Simulation summary

Within rev-vdW-DF2, solid Ru(cod)(C7H5F3) (C7H5F3 has SMILES FC(F)(F)c1ccccc1) (molecular lattice, space group P212121, primitive-cell Z = 4) is found to have a mass density of 1.848 g/cm³, a shortest lattice parameter of 8.174 angstrom, a second-smallest lattice parameter, median(a, b, c) of 11.006 angstrom and a maximum lattice parameter, max(a, b, c) of 14.196 angstrom.

Randomly located ruthenium vacancy defects (V_Ru) in tetragonal Ru2Al3 (space group I4/mmm, No. 139) (12.0 defects per 100 lattice sites, i.e. 30% of the Ru sublattice) was studied in GGA-PBEsol, where its mass density equals 5.60 g/cm³ and its volumetric strain with respect to the ideal crystal with an equal number of sites (error bar of at least 0.5 percentage points) equals -2.1 %.

ZrO2 in the tetragonal P42/nmc structure with Fe replacing 12.5% of the cations, charge-balanced by vacancies on 3.12% of the O sites (fully relaxed, single Zr28Fe4O62 SQS) was studied in r²SCAN+rVV10 (remark: the tetragonal cell is distorted, and is tetragonal only on average), where its ρ equals 5.872 g/cm³ and its effective polar phonon frequency equals 278 cm⁻¹.

Y,Ti-codoped polar orthorhombic (Pca2_1) ZrO2 with Y on 12.5% and Ti on 6.25% of the cation sites and compensating vacancies on 3.12% of the O sites (fully relaxed, single Zr26Y4Ti2O62 SQS) was studied in r²SCAN+rVV10 (remark: the polar phase is strongly distorted), where its ρ equals 5.803 g/cm³ and its effective polar phonon frequency equals 283 cm⁻¹.

Within GGA-PBEsol, a random distribution of Mo on the Al sublattice of cubic RuAl (space group Pm-3m, No. 221) (2.8 defects per 100 lattice sites, i.e. 6% of the Al sublattice) is found to have a mass density of 8.25 g/cm³ and a volumetric strain with respect to the ideal crystal with an equal number of sites (error bar of at least 0.5 percentage points) of 0.6 %.

Hf0.5Zr0.5O2:La,F (P21/c monoclinic) with 3.12% cation-site La and 1.56% anion-site F (fully relaxed, single Zr16Hf15LaO63F SQS) was studied in r²SCAN+rVV10, where its ρ equals 7.855 g/cm³ and its effective polar phonon frequency equals 341 cm⁻¹.

Within r²SCAN+rVV10, Al,Ti-codoped m-Hf0.5Zr0.5O2 (P21/c), 12.5% Al and 6.25% Ti per cation site, compensating V_O on 3.12% of O sites (fully relaxed, single Hf13Zr13Al4Ti2O62 SQS) is found to have a ρ of 7.251 g/cm³ and an effective polar phonon frequency of 346 cm⁻¹.

Within r²SCAN+rVV10, the P21/c monoclinic phase of HfO2 with Er dopants at 6.25% of cation sites and charge-neutralizing O vacancies at 1.56% of sites (in-plane cell vectors of the polar phase's (111) plane scaled by 0% biaxial strain, own orientation of lowest energy, one special quasi-random Hf30Er2O63 cell) (remark: the monoclinic phase is strongly distorted) is found to have a ρ of 9.887 g/cm³ and an effective polar phonon frequency of 277 cm⁻¹.

Within GGA-PBEsol, randomly located oxygen interstitial defects (O_i) in cubic RuSi (space group Pm-3m, No. 221) (6.1 defects per 100 lattice sites) is found to have a mass density of 8.34 g/cm³ and a volumetric strain with respect to the ideal crystal with an equal number of sites (error bar of at least 0.5 percentage points) of 5.5 %.

Within r²SCAN+rVV10, wurtzite AlN with 8.33% Zn and 8.33% Ti on the cation sublattice ((0001) film, +1% biaxial strain, one Al40Zn4Ti4N48 SQS) is found to have a ρ of 3.542 g/cm³, an effective polar phonon frequency perpendicular to the c axis of 628 cm⁻¹ and an effective polar phonon frequency along c of 537 cm⁻¹.

Randomly located nickel vacancy defects (V_Ni) in orthorhombic Ni5Al3 (space group Cmmm, No. 65) (6.2 defects per 100 lattice sites, i.e. 10% of the Ni sublattice) was studied in GGA-PBEsol (remark: a cell changed shape, which a film might not allow), where its mass density equals 6.47 g/cm³ and its volumetric strain with respect to the ideal crystal with an equal number of sites (error bar of at least 0.5 percentage points) equals -1.9 %.

Within GGA-PBEsol, randomly located oxygen interstitial defects (O_i) in cubic NiAl (space group Pm-3m, No. 221) (2.8 defects per 100 lattice sites) (remark: not fully relaxed) is found to have a mass density of 5.97 g/cm³ and a volumetric strain with respect to the ideal crystal with an equal number of sites (error bar of at least 0.5 percentage points) of 3.1 %.

Within r²SCAN+rVV10, ZrO2 in the tetragonal P42/nmc structure with Gd replacing 6.25% of the cations, charge-balanced by vacancies on 1.56% of the O sites (in-plane cell vectors of the polar phase's (001) plane scaled by -2% biaxial strain, own orientation of lowest energy, one special quasi-random Zr30Gd2O63 cell) is found to have a ρ of 6.349 g/cm³ and an effective polar phonon frequency of 252 cm⁻¹.

A random distribution of Al on the Lu sublattice of cubic Al2Lu (space group Fd-3m, No. 227) (5.9 defects per 100 lattice sites, i.e. 18% of the Lu sublattice) was studied in GGA-PBEsol, where its mass density equals 6.02 g/cm³ and its volumetric strain with respect to the ideal crystal with an equal number of sites (error bar of at least 0.5 percentage points) equals -1.7 %.

wurtzite Al0.67Sc0.33N with B on 16.7% of the cation sites ((0001) film at -3% biaxial strain, one quasi-random Al24Sc16B8N48 cell) was studied in r²SCAN+rVV10, where its ρ equals 3.485 g/cm³, its effective polar phonon frequency perpendicular to the c axis equals 603 cm⁻¹ and its effective polar phonon frequency along c equals 452 cm⁻¹.

Within GGA-PBEsol, silicon atoms randomly occupying vanadium lattice sites in hexagonal VSi2 (space group P6222, No. 180) (12.2 defects per 100 lattice sites, i.e. 37% of the V sublattice) (remark: the lattice partly rebuilt itself on relaxing; not fully relaxed) is found to have a mass density of 4.11 g/cm³ and a volumetric strain with respect to the ideal crystal with an equal number of sites (error bar of at least 0.5 percentage points) of 6.7 %.

Within r²SCAN+rVV10, wurtzite AlN with In on 8.33% of the cation sites ((0001) film at +2% biaxial strain, one quasi-random Al44In4N48 cell) is found to have a ρ of 3.634 g/cm³, an effective polar phonon frequency perpendicular to the c axis of 622 cm⁻¹ and an effective polar phonon frequency along c of 578 cm⁻¹.

Nb,N-codoped polar orthorhombic HfO2 (Pca2₁) with Nb on 3.12% of cation sites and N on 1.56% of anion sites (fully relaxed, single Hf31NbO63N SQS) was studied in r²SCAN+rVV10, where its ρ equals 10.434 g/cm³ and its effective polar phonon frequency equals 311 cm⁻¹.

Sn-doped, O-deficient polar orthorhombic Pca2_1 ZrO2 with Sn on 6.25% of cation sites and uncompensated vacancies on 1.56% of O sites (fully relaxed, single Zr30Sn2O63 SQS) was studied in r²SCAN+rVV10, where its ρ equals 6.082 g/cm³ and its effective polar phonon frequency equals 299 cm⁻¹.

Within rev-vdW-DF2, solid Ta(C2H6Te)Cl5 (C2H6Te has SMILES C[Te]C) (molecular crystal, space group Cmc21, 2 formula units per primitive cell) is found to have a mass density of 3.248 g/cm³, a shortest lattice parameter of 8.146 angstrom, a second-smallest lattice parameter, median(a, b, c) of 10.796 angstrom, a maximum lattice parameter, max(a, b, c) of 11.995 angstrom and a wavenumber of the softest optical mode at Γ of 13 cm⁻¹.

Within r²SCAN+rVV10, wurtzite GaN with 12.5% Ca and 12.5% Zr on the cation sublattice (fully relaxed, single Ga36Ca6Zr6N48 SQS) is found to have a ρ of 5.496 g/cm³, an effective polar phonon frequency perpendicular to the c axis of 504 cm⁻¹ and an effective polar phonon frequency along c of 449 cm⁻¹.

A random distribution of Al on the Re sublattice of orthorhombic Al6Re (space group Cmcm, No. 63) (6.1 defects per 100 lattice sites, i.e. 43% of the Re sublattice) was studied in GGA-PBEsol (remark: the perfect host distorts too), where its mass density equals 4.04 g/cm³ and its volumetric strain with respect to the ideal crystal with an equal number of sites (error bar of at least 0.5 percentage points) equals 2.3 %.

HfO2:Y (Pca2₁, 6.25% cation-site substitution, 1.56% of O sites vacant for charge balance) (fully relaxed, single Hf30Y2O63 SQS) was studied in r²SCAN+rVV10, where its ρ equals 10.136 g/cm³ and its effective polar phonon frequency equals 305 cm⁻¹.

Within r²SCAN+rVV10, Hf0.5Zr0.5O2:Mg (Pca2₁, 3.12% cation-site substitution, 1.56% of O sites vacant for charge balance) ((111) film, -3% biaxial strain, one Zr16Hf15MgO63 SQS) is found to have a ρ of 8.271 g/cm³ and an effective polar phonon frequency of 317 cm⁻¹.

Within rev-vdW-DF2, solid Ga2(C5H10N)2H4 (C5H10N has SMILES C1CC[N-]CC1) (molecular solid, space group: P21/c, formula units per primitive cell: 2) is found to have a mass density of 1.535 g/cm³, a cell edge length parallel to the unique axis of 6.026 angstrom and a wavenumber of the softest optical mode at Γ of 31 cm⁻¹.

Hf0.5Zr0.5O2 in the tetragonal P42/nmc structure with Ba replacing 3.12% of the cations, charge-balanced by vacancies on 1.56% of the O sites (in-plane cell vectors of the polar phase's (001) plane scaled by +3% biaxial strain, own orientation of lowest energy, one special quasi-random Zr16Hf15BaO63 cell) was studied in r²SCAN+rVV10 (remark: the tetragonal cell is distorted, and is tetragonal only on average), where its ρ equals 7.682 g/cm³ and its effective polar phonon frequency equals 236 cm⁻¹.

Within GGA-PBEsol, randomly located aluminum vacancy defects (V_Al) in orthorhombic ZrAl (space group Cmcm, No. 63) (6.2 defects per 100 lattice sites, i.e. 12% of the Al sublattice) is found to have a mass density of 5.10 g/cm³ and a volumetric strain with respect to the ideal crystal with an equal number of sites (error bar of at least 0.5 percentage points) of -2.6 %.

Within rev-vdW-DF2, solid Zr(C5H5)2(Me)Cl (molecular crystal, P21/c, Z = 4 (primitive cell), ordered model of the disordered structure) is found to have a mass density of 1.705 g/cm³ and a cell edge length parallel to the unique axis of 11.754 angstrom.

tetragonal (P42/nmc) HfO2 with Si on 6.25% of the cation sites, with the dopants filling adjacent cation planes in turn, normal to the polar phase's c axis (stress-free, Hf30Si2O64 cell) was studied in r²SCAN+rVV10 (remark: the tetragonal cell is distorted, and is tetragonal only on average), where its ρ equals 10.159 g/cm³.

wurtzite AlN with Zn on 8.33% of the cation sites and Si on 8.33% of the cation sites ((0001) film at -3% biaxial strain, one quasi-random Al40Zn4Si4N48 cell) was studied in r²SCAN+rVV10, where its ρ equals 3.704 g/cm³, its effective polar phonon frequency perpendicular to the c axis equals 705 cm⁻¹ and its effective polar phonon frequency along c equals 652 cm⁻¹.

Within rev-vdW-DF2, solid Zn4(OtBu)4(Et)4 (molecular crystal, P-1, Z = 2 (primitive cell), ordered model of the disordered structure) is found to have a mass density of 1.447 g/cm³.

solid Hf2(hmds)2(NMe2)4Cl2 (molecular solid, space group: C2/c, formula units per primitive cell: 2) was studied in rev-vdW-DF2, where its mass density equals 1.679 g/cm³ and its cell edge length parallel to the unique axis equals 10.282 angstrom.